[DFT-r2SCAN] Ta2WTiC4 (I-4m2), (100) surface, 4.4 Å slab (remark: doubtful): electron work function = 3.31 eV
[vdW-DF-cx] ordered GaTe0.5Se0.5, neutral Ga on the Te site in a sheet, 32-atom host supercell (remark: doubtful): electron work function = 4.67 eV
[DFT-HSE06] InFeB2O6 (R-3), Hg on the In site, 1 out of 7 (remark: not the ground state): total magnetization of the cell = 34 Bohr magnetons, highest spin magnetic moment among all atomic sites = 4.250 Bohr magnetons
[PET-OMAD-S (machine-learned potential)] Mg3Y3AuCu2 (P-62m), (10-10) surface, 6.4 Å slab: γ_surf = 1.12 J m⁻²
[HSE12+SOC] Ag3AuS2 (Ibam): calculated band gap = 2.00 eV
[DFT (LDA)] alpha-Zn3P2 (P42/nmc), Sb substituting for P (site 1 of 3), 1 in 16: calculated highest occupied to lowest unoccupied eigenvalue gap = 0.043 eV
[r2SCAN+SOC] Ca2LaRh (Cmcm), (110) surface, 7.5 Å film: DOS within ~0.2 eV of E_F = 0.832 states/eV per atom
[WC] AgZnGa (P3m1), Al on the Ga site, 1 out of 9 (remark: doubtful: it includes the strain energy of another functional's geometry): substitution energy = -0.02 eV
[WC] AgInSn (F-43m), (110) surface, 4.7 Å slab: electron work function = 4.14 eV
[optB88-vdW] Pb3Sn2S4Se (I4mm), (100) surface, 6.2 Å slab (remark: doubtful: the cells may differ in a second way, such as a distortion that only some of them made, so their differences needn't come from the stated change): calculated direct gap E_g,dir = 0.864 eV
[rVV10] Zr2PS2 (R-3m), I on the S site, 1 out of 14: substitution energy = 0.47 eV
[r2SCAN+rVV10] AlN (F-43m), Pd substituting for Al, 1 in 27: substitution energy = 7.24 eV